Calculations on the (10$\bar{1}$4) face of Nb$_{4}$V$_{3}$Mn$_{11}$ (space group P$\bar{3}$m1) with r²SCAN yield a surface energy of 2.24 J/m2.
Calculations on the (021) face of Al$_{10}$Ge$_{2}$O$_{19}$ (space group Cmc2$_{1}$) with r²SCAN yield a surface energy of 1.25 J/m2.
Calculations on the (101) face of MgGaNOF$_{6}$ (space group Ima2) with r²SCAN yield a surface energy of 0.55 J/m2.
With r²SCAN, we obtain for the (31$\bar{1}$) face of GaAlS$_{3}$ (space group Cc) a surface energy of 0.57 J/m2.
With r²SCAN, we obtain for the (011) surface of Cu4TeSe5 (space group Pmmn) a surface energy of 0.29 J/m2.
With r²SCAN, we obtain for the (001) surface of NaBH4 (space group P42/nmc) a surface energy of 0.19 J/m2.
With r²SCAN, we obtain for the (20-1) surface of Li3CoH6 (space group C2/m) (no spin) a surface energy of 0.48 J/m2.
With r²SCAN, we obtain for the (01-15) surface of AlCrO2 (space group R-3m) a surface energy of 1.66 J/m2.
Calculations on the (102) face of MnAlN$_{2}$ (space group I$\bar{4}$2d) with r²SCAN yield a surface energy of 1.82 J/m2.
With r2SCAN+rVV10, we obtain for the (211) face of Rh$_{2}$WO$_{6}$ (space group P4$_{2}$/mnm) a surface energy of 1.85 J/m2.
Calculations on the (01-12) surface of ScMo3Mn2Ru6Ga4 (space group R-3m) with r²SCAN yield a surface energy of 2.10 J/m2.
With r2SCAN+rVV10, we obtain for the (010) face of β-LiAsSe$_{2}$ a surface energy of 0.33 J/m2.
Calculations on the (001) surface of Cr2Se2IBr (space group Pm) with r2SCAN+rVV10 yield a surface energy of 0.17 J/m2.
Calculations on the (112) face of AgScS$_{2}$ (space group I4$_{1}$md) with r²SCAN yield a surface energy of 0.53 J/m2.
With r²SCAN, we obtain for the (111) face of fluorite-type CoSi$_{2}$ (no spin) a surface energy of 1.67 J/m2.
With r²SCAN, we obtain for the (112) face of Rb$_{3}$K$_{11}$(Se$_{3}$)(PO$_{4}$)$_{4}$ (space group P1) (remark: perhaps lowered by a distortion) a surface energy of 0.29 J/m2.